Calculated properties

Within r²SCAN+rVV10, the etch step (*Si)GeH(OH)2 → *Si(OH) + GeH(OH)(g) (GeH(OH) leaving) on H-terminated Si(111) (one H per surface Si atom) (1.15 nm² slab model) (remark: its k-points omit Γ, so the gap may be too wide) is found to have a lowest unoccupied orbital energy ε_LUMO of the slab relative to E_vac (post-step, any volatile product removed) of -3.56 eV.